orthorhombic UO2Br (Cmcm) (+0.8% uniaxial strain along [100]) was studied in MACE-MPA-0+D3(BJ) (machine-learned potential), where its E_strain equals 1.339 meV per atom and its stress along the uniaxial loading direction (positive for tension) equals 2.593 GPa.